DFT results

crystal & system & functional & remark & alloy formation energy referenced to the corresponding HfZrS$_2$Se$_2$ and HfZrS$_2$Te$_2$ sheets [meV per atom] \\
\hline
ZrHfS$_2$TeSe & two-dimensional structure & r2SCAN & doubtful: it includes the strain energy of another functional's geometry & 1.654 \\